Calculated properties

With r²SCAN+rVV10//rev-vdW-DF2, we obtain for NH2/Rh(211) (supercell area of 1.07 nm²) (remark: the surface itself rearranges; at best metastable in rev-vdW-DF2; the slab's lower magnetic state isn't used) an adlayer formation energy per adsorbate at 17.8/nm², with gaseous NH3 and H2 as reference states of 0.41 eV.
With LAK on r²SCAN geometries, we obtain for an O atom (bonded to 2 In and 1 Ga; 3.62 Å from the defect) at interstitial H (charge -1; as a hydroxyl; nearest metals Zn at 2.3 Å, Zn at 2.4 Å, Ga at 2.5 Å, Ga at 2.6 Å and In at 2.6 Å) in amorphous In-Ga-Zn oxide (In:Ga:Zn = 3:1:1) (remark: such values missed their lab check; a learned potential made the glass; it may ionize in a larger cell; metals trap two of the electrons, and in HSE06 such forms are almost never as stable as charge +1) a ¹⁷O quadrupole coupling constant (C_Q) of 3.73 MHz.